{"formula": "clean GaN(101̄0)", "case": "band of the antisymmetric Ga-N stretch of NH bonded to three Ga (2 modes per cell) at the reacting site after the step H2O(g) → OH* + H* (at two bonded surface atoms (bare Ga and bare N)), lateral cell size 1.3 nm²", "xc": "DFT (PBEsol)", "remark": "not checked against measurements; the product may have lower forms; less sure, as it couples to atoms that were held", "out-of-plane IR intensity per cell [km/mol]": 0.4}
{"formula": "elementary step RuHCl₃* → RuCl₃* + H* at the Al/Ru-terminated (110) surface of RuAl", "xc": "harmonic transition-state theory on rev-vdW-DF2", "remark": "this method missed its lab check on barriers", "log10 of the rate constant of the forward reaction in s⁻¹ at 200 °C": 10.0, "log10 of the rate constant of the forward reaction in s⁻¹ at 300 °C": 10.5, "log10 of the rate constant of the forward reaction in s⁻¹ at 400 °C": 10.9, "log10 of the reverse reaction rate per site in s⁻¹ at unit coverages and 300 °C": 11.3}
{"formula": "α-Al₂O₃", "sg": "#167", "case": "C replacing O next to a Cu interstitial, charge 0, spin 1/2, about C1 symmetry, nucleus: C with 4 Al at 1.90 to 1.99 Å and 1 Cu at 1.91 Å, part of the defect, 1.91 Å from the atom with the most spin", "xc": "r²SCAN on HSE06 geometries", "integrated spin magnetization in the atom's Voronoi volume [electrons]": 0.334}
{"formula": "monoclinic HfO₂", "case": "Nb replacing Hf next to Sr replacing Hf, charge -2, spin 1/2, about C1 symmetry, nucleus: Hf with 7 O at 2.05 to 2.24 Å, 3.39 Å from the atom with the most spin", "xc": "PBEsol on HSE06 geometries", "remark": "hardly checked against measurements for such a metal; the isotropic part lacks core polarization", "isotropic hyperfine coupling constant of ¹⁷⁷Hf [MHz]": 19.8, "axial part (A∥ − A_iso)/2 of the ¹⁷⁷Hf hyperfine tensor [MHz]": 0.38}